DFT results

| Formula | System | Theory | Remark | Result |
|---|---|---|---|---|
| free-standing (001) slab of tetragonal (P42/nmc) HfO2 with 6 cation layers | Miller indices referred to a 3.6 × 3.6 × 5.2 Å cell, clean surface | r2SCAN+rVV10 | not checked against measurements | avg. bond length of surface O (CN = 2) 2.01 Å; mean Bader charge of 2-coordinate oxygen at the surface -1.26 e; avg. bond length of surface O (CN = 3) 2.12 Å; mean Bader charge of 3-coordinate oxygen at the surface -1.32 e |
| unsupported 6-cation-layer ZrO2 (001) slab cleaved from the monoclinic P21/c phase | after in-plane lattice relaxation, areas referred to the as-cut slab, bare surfaces | r2SCAN+rVV10 | not checked against measurements; the film left that phase as it relaxed, and what it became depends on the search | avg. bond length of surface O (CN = 2) 1.99 Å; mean Bader charge of 2-coordinate oxygen at the surface -1.24 e; avg. bond length of surface O (CN = 4) 2.23 Å; mean Bader charge of 4-coordinate oxygen at the surface -1.38 e |
| free-standing (011) slab of polar orthorhombic (Pca21) Hf0.5Zr0.5O2 with 6 cation layers | [001] polar axis, Hf and Zr on alternating atomic planes, coverage per 37 Å² of 1 OH⁻ (positive face) and 1 H⁺ (negative face) | r2SCAN+rVV10 | not checked against measurements | mean bond distance from O to its 2 nearest-neighbor cations at the surface the polarization points away from 2.06 Å; average partial charge (Bader) of O with cation coordination number 2 at the negative polar surface -1.31 e; mean bond distance from O to its 3 nearest-neighbor cations at the surface the polarization points away from 2.12 Å; average partial charge (Bader) of O with cation coordination number 3 at the negative polar surface -1.31 e; average M–(μ_2-OH) bond length at the P− surface 2.20 Å; Bader charge averaged over OH species bonded to 2 cations at the surface with negative bound charge -0.71 e |